{"formula": "the aqueous equilibrium [AuCl3(H2O)] + Cl⁻ ⇌ [AuCl4]⁻ + H2O", "xc": "DLPNO-CCSD(T)/CBS//B3LYP-D4 plus ωB97M-V/SMD solvation with no outer waters", "remark": "the same calculation in ωB97M-V/SMD missed its lab check; the method's mean absolute error on like measurements is 9.5 log units", "common logarithm of the equilibrium binding constant at 25 °C": 17.6}
{"formula": "displacement of H2O from [In(C3H4N2)(H2O)5]³⁺ by C3H4N2 to form [In(C3H4N2)2(H2O)4]³⁺ in aqueous solution", "case": "ligand, in any protonation state: imidazole", "xc": "ωB97M-V/C-PCM//B3LYP-D4 with no outer waters", "remark": "the same calculation in ωB97M-V/SMD missed its lab check", "common logarithm of the equilibrium binding constant at 25 °C": 6.5}
{"formula": "the aqueous equilibrium [Ga(C3H4N2)(H2O)5]³⁺ + C3H4N2 ⇌ [Ga(C3H4N2)2(H2O)4]³⁺ + H2O", "case": "ligand, in any protonation state: imidazole", "xc": "r2SCAN-D4/SMD//B3LYP-D4 with no outer waters", "remark": "the same calculation in ωB97M-V/SMD missed its lab check; the method's mean absolute error on like measurements is 8.8 log units", "common logarithm of the equilibrium binding constant at 25 °C": 5.1}
{"formula": "ligand exchange reaction [Ru(NH3)(H2O)5]²⁺ + NH3 → [Ru(NH3)2(H2O)4]²⁺ + H2O in water", "xc": "ωB97M-V/C-PCM//B3LYP-D4 with no outer waters", "remark": "the same calculation in ωB97M-V/SMD missed its lab check", "common logarithm of the equilibrium binding constant at 25 °C": 8.7}
{"formula": "the aqueous equilibrium [BiCl2(H2O)6]⁺ + Cl⁻ ⇌ [BiCl3(H2O)3] + 3 H2O", "xc": "ωB97M-V/SMD//B3LYP-D4 with no outer waters", "remark": "this method missed its lab check; the method's mean absolute error on like measurements is 8.1 log units", "common logarithm of the equilibrium binding constant at 25 °C": 10.5, "standard reaction Gibbs energy at 25 °C [kJ/mol]": -60.0}
{"formula": "formation of [ScF4(H2O)2]⁻ from [ScF3(H2O)3] and F⁻ in water with release of H2O", "xc": "r2SCAN-D4/SMD//B3LYP-D4 with 12 explicit outer waters", "remark": "the same calculation in ωB97M-V/SMD missed its lab check; the method's mean absolute error on like measurements is 1.9 log units", "common logarithm of the equilibrium binding constant at 25 °C": 4.3}
{"formula": "reaction [Ru(C3H2O4)(H2O)4]⁺ + C3H2O4²⁻ ⇌ [Ru(C3H2O4)2(H2O)2]⁻ + 2 H2O in aqueous solution", "case": "ligand, in any protonation state: malonate", "xc": "ωB97M-V/SMD//B3LYP-D4 with no outer waters", "remark": "this method missed its lab check; the method's mean absolute error on like measurements is 8.1 log units", "common logarithm of the equilibrium binding constant at 25 °C": 21.7, "standard reaction Gibbs energy at 25 °C [kJ/mol]": -123.8}
{"formula": "aqueous-phase complex formation equilibrium [Al(H2O)6]³⁺ + C6H5O⁻ ⇄ [Al(C6H5O)(H2O)5]²⁺ + H2O", "case": "ligand, in any protonation state: phenolate", "xc": "ωB97M-V/SMD//B3LYP-D4 with no outer waters", "remark": "this method missed its lab check; the method's mean absolute error on like measurements is 8.1 log units", "common logarithm of the equilibrium binding constant at 25 °C": 16.7, "standard reaction Gibbs energy at 25 °C [kJ/mol]": -95.5}
{"formula": "ligand exchange reaction [Zn(H2O)6]²⁺ + CH5N → [Zn(CH5N)(H2O)5]²⁺ + H2O in water", "case": "ligand, in any protonation state: methylamine", "xc": "r2SCAN-D4/SMD//B3LYP-D4 with no outer waters", "remark": "the same calculation in ωB97M-V/SMD missed its lab check; the method's mean absolute error on like measurements is 8.8 log units", "common logarithm of the equilibrium binding constant at 25 °C": 3.5}
{"formula": "the aqueous equilibrium [Cd(H2O)7]²⁺ + H3SiO4⁻ ⇌ [Cd(H3SiO4)(H2O)5]⁺ + 2 H2O", "case": "ligand, in any protonation state: silicate", "xc": "DLPNO-CCSD(T)/CBS//B3LYP-D4 plus ωB97M-V/SMD solvation with no outer waters", "remark": "the same calculation in ωB97M-V/SMD missed its lab check; the method's mean absolute error on like measurements is 9.5 log units", "common logarithm of the equilibrium binding constant at 25 °C": 10.5}
{"formula": "[BiCl4(H2O)2]⁻ + Cl⁻ = [BiCl5(H2O)]²⁻ + H2O (aqueous)", "xc": "r2SCAN-D4/SMD//B3LYP-D4 with no outer waters", "remark": "the same calculation in ωB97M-V/SMD missed its lab check; the method's mean absolute error on like measurements is 8.8 log units", "common logarithm of the equilibrium binding constant at 25 °C": 5.3}
{"formula": "reaction [In(H2O)6]³⁺ + C2H7NO ⇌ [In(C2H7NO)(H2O)4]³⁺ + 2 H2O in aqueous solution", "case": "ligand, in any protonation state: ethanolamine", "xc": "ωB97M-V/C-PCM//B3LYP-D4 with no outer waters", "remark": "the same calculation in ωB97M-V/SMD missed its lab check", "common logarithm of the equilibrium binding constant at 25 °C": 12.2}
{"formula": "reaction [Cu(CN)(H2O)3] + CN⁻ ⇌ [Cu(CN)2(H2O)2]⁻ + H2O in aqueous solution", "case": "ligand, in any protonation state: cyanide", "xc": "ωB97M-V/C-PCM//B3LYP-D4 with no outer waters", "remark": "the same calculation in ωB97M-V/SMD missed its lab check", "common logarithm of the equilibrium binding constant at 25 °C": 11.7}
{"formula": "the aqueous equilibrium [Ga(C2H3O2)(H2O)5]²⁺ + C2H3O2⁻ ⇌ [Ga(C2H3O2)2(H2O)4]⁺ + H2O", "case": "ligand, in any protonation state: acetate", "xc": "PBE0-D3(BJ)/SMD//B3LYP-D4 with 12 explicit outer waters", "remark": "the same calculation in ωB97M-V/SMD missed its lab check; the method's mean absolute error on like measurements is 2.2 log units; a structure keeps a stray imaginary mode", "common logarithm of the equilibrium binding constant at 25 °C": 2.8}
{"formula": "inner-sphere complexation of [CrF(H2O)5]²⁺ with F⁻ in water to give [CrF2(H2O)4]⁺ and H2O", "xc": "PBE0-D3(BJ)/SMD//B3LYP-D4 with no outer waters", "remark": "the same calculation in ωB97M-V/SMD missed its lab check; the method's mean absolute error on like measurements is 8.8 log units", "common logarithm of the equilibrium binding constant at 25 °C": 21.0}
{"formula": "[Sr(H2O)9]²⁺(aq) + Cl⁻(aq) ⇌ [SrCl(H2O)7]⁺(aq) + 2 H2O", "xc": "r2SCAN-D4/SMD//B3LYP-D4 with 12 explicit outer waters", "remark": "the same calculation in ωB97M-V/SMD missed its lab check; the method's mean absolute error on like measurements is 1.9 log units", "common logarithm of the equilibrium binding constant at 25 °C": -1.2}
{"formula": "aqueous equilibrium [CoF3(H2O)2]⁻ + F⁻ ⇌ [CoF4]²⁻ + 2 H2O", "xc": "r2SCAN-D4/SMD//B3LYP-D4 with no outer waters", "remark": "the same calculation in ωB97M-V/SMD missed its lab check; the method's mean absolute error on like measurements is 8.8 log units", "common logarithm of the equilibrium binding constant at 25 °C": 10.5}
{"formula": "aqueous equilibrium [GeF3]⁻ + F⁻ ⇌ [GeF4]²⁻", "xc": "LC-ωPBE-D3(BJ)/SMD//B3LYP-D4 with no outer waters", "remark": "the same calculation in ωB97M-V/SMD missed its lab check; the method's mean absolute error on like measurements is 8.8 log units", "common logarithm of the equilibrium binding constant at 25 °C": -4.2}
{"formula": "displacement of H2O from [Co(H2O)6]³⁺ by NH3 to form [Co(NH3)(H2O)5]³⁺ in aqueous solution", "xc": "r2SCAN-D4/SMD//B3LYP-D4 with no outer waters", "remark": "the same calculation in ωB97M-V/SMD missed its lab check; the method's mean absolute error on like measurements is 8.8 log units", "common logarithm of the equilibrium binding constant at 25 °C": 12.0}
{"formula": "aqueous equilibrium [MnF3(H2O)3]⁻ + F⁻ ⇌ [MnF4]²⁻ + 3 H2O", "xc": "LC-ωPBE-D3(BJ)/SMD//B3LYP-D4 with no outer waters", "remark": "the same calculation in ωB97M-V/SMD missed its lab check; the method's mean absolute error on like measurements is 8.8 log units", "common logarithm of the equilibrium binding constant at 25 °C": 13.5}
{"formula": "the aqueous equilibrium [Al(H2O)6]³⁺ + CH3O3S⁻ ⇌ [Al(CH3O3S)(H2O)5]²⁺ + H2O", "case": "ligand, in any protonation state: methanesulfonate", "xc": "r2SCAN-D4/SMD//B3LYP-D4 with 12 explicit outer waters", "remark": "the same calculation in ωB97M-V/SMD missed its lab check; the method's mean absolute error on like measurements is 1.9 log units", "common logarithm of the equilibrium binding constant at 25 °C": 0.8}
{"formula": "ligand exchange in water ([Au(H2O)2]⁺ + CH2N5⁻ ⇄ [Au(CH2N5)(H2O)] + H2O)", "case": "ligand, in any protonation state: 5-aminotetrazolate", "xc": "DLPNO-CCSD(T)/CBS//B3LYP-D4 plus ωB97M-V/SMD solvation with no outer waters", "remark": "the same calculation in ωB97M-V/SMD missed its lab check; the method's mean absolute error on like measurements is 9.5 log units", "common logarithm of the equilibrium binding constant at 25 °C": 17.5}
{"formula": "complexation reaction [CrCl5(H2O)]²⁻ + Cl⁻ = [CrCl6]³⁻ + H2O in water", "xc": "PBE0-D3(BJ)/SMD//B3LYP-D4 with 12 explicit outer waters", "remark": "the same calculation in ωB97M-V/SMD missed its lab check; the method's mean absolute error on like measurements is 2.2 log units", "common logarithm of the equilibrium binding constant at 25 °C": -6.5}
{"formula": "displacement of H2O from [Au(H2O)4]³⁺ by C3H4N2 to form [Au(C3H4N2)(H2O)3]³⁺ in aqueous solution", "case": "ligand, in any protonation state: pyrazole", "xc": "ωB97M-V/SMD//B3LYP-D4 with 12 explicit outer waters plus a DLPNO-CCSD(T) correction found without them", "remark": "the same calculation in ωB97M-V/SMD missed its lab check; the method's mean absolute error on like measurements is 2.3 log units", "common logarithm of the equilibrium binding constant at 25 °C": 11.4}
{"formula": "solution-phase equilibrium C2H7NO + [Zn(C2H7NO)(H2O)4]²⁺ ⇌ [Zn(C2H7NO)2(H2O)2]²⁺ + 2 H2O (solvent: water)", "case": "ligand, in any protonation state: ethanolamine", "xc": "PBE0-D3(BJ)/SMD//B3LYP-D4 with no outer waters", "remark": "the same calculation in ωB97M-V/SMD missed its lab check; the method's mean absolute error on like measurements is 8.8 log units", "common logarithm of the equilibrium binding constant at 25 °C": 6.3}
{"formula": "complexation equilibrium [Ag(H2O)4]⁺ + C5H7O2⁻ ⇄ [Ag(C5H7O2)(H2O)2] + 2 H2O in water", "case": "ligand, in any protonation state: acetylacetonate", "xc": "PBE0-D3(BJ)/SMD//B3LYP-D4 with 12 explicit outer waters", "remark": "the same calculation in ωB97M-V/SMD missed its lab check; the method's mean absolute error on like measurements is 2.2 log units", "common logarithm of the equilibrium binding constant at 25 °C": 4.4}
{"formula": "ligand exchange reaction [Pb(NH3)3(H2O)2]²⁺ + NH3 → [Pb(NH3)4(H2O)]²⁺ + H2O in water", "xc": "ωB97M-V/C-PCM//B3LYP-D4 with no outer waters", "remark": "the same calculation in ωB97M-V/SMD missed its lab check", "common logarithm of the equilibrium binding constant at 25 °C": 0.7}
{"formula": "aqueous-phase ligand substitution [Pb(H2O)6]²⁺ + C2H6O7P2²⁻ → [Pb(C2H6O7P2)(H2O)3] + 3 H2O", "case": "ligand, in any protonation state: 1-hydroxyethane-1,1-diphosphonate", "xc": "PBE0-D3(BJ)/SMD//B3LYP-D4 with no outer waters", "remark": "the same calculation in ωB97M-V/SMD missed its lab check; the method's mean absolute error on like measurements is 8.8 log units", "common logarithm of the equilibrium binding constant at 25 °C": 15.8}
{"formula": "[Ti(H2O)6]³⁺(aq) + F⁻(aq) ⇌ [TiF(H2O)5]²⁺(aq) + H2O", "xc": "ωB97M-V/SMD//B3LYP-D4 with 12 explicit outer waters", "remark": "this method missed its lab check; the method's mean absolute error on like measurements is 1.8 log units", "common logarithm of the equilibrium binding constant at 25 °C": 9.5, "standard reaction Gibbs energy at 25 °C [kJ/mol]": -54.2}
{"formula": "solution-phase equilibrium C2H7NO + [Ru(H2O)6]²⁺ ⇌ [Ru(C2H7NO)(H2O)4]²⁺ + 2 H2O (solvent: water)", "case": "ligand, in any protonation state: ethanolamine", "xc": "LC-ωPBE-D3(BJ)/SMD//B3LYP-D4 with no outer waters", "remark": "the same calculation in ωB97M-V/SMD missed its lab check; the method's mean absolute error on like measurements is 8.8 log units", "common logarithm of the equilibrium binding constant at 25 °C": 13.9}
{"formula": "the aqueous equilibrium [Bi(H2O)8]³⁺ + C3H4N2 ⇌ [Bi(C3H4N2)(H2O)7]³⁺ + H2O", "case": "ligand, in any protonation state: imidazole", "xc": "ωB97M-V/SMD//B3LYP-D4 with 12 explicit outer waters", "remark": "this method missed its lab check; the method's mean absolute error on like measurements is 1.8 log units", "common logarithm of the equilibrium binding constant at 25 °C": 3.3, "standard reaction Gibbs energy at 25 °C [kJ/mol]": -19.0}
{"formula": "the aqueous equilibrium [Fe(H2O)6]³⁺ + C5H5N ⇌ [Fe(C5H5N)(H2O)5]³⁺ + H2O", "case": "ligand, in any protonation state: pyridine", "xc": "ωB97M-V/C-PCM//B3LYP-D4 with no outer waters", "remark": "the same calculation in ωB97M-V/SMD missed its lab check", "common logarithm of the equilibrium binding constant at 25 °C": 5.0}